DFT-r2SCAN run on SrAu4In6 in I-42m finished: hyperbolic spectral bandwidth Δ(ħω) = 0.00 eV, average interband contribution to Im(ε) in the 800–2500 nm range = 54
DFT-r2SCAN run on NaCdZr2F11 in C2/m finished: electron effective mass m* = 5.60 mₑ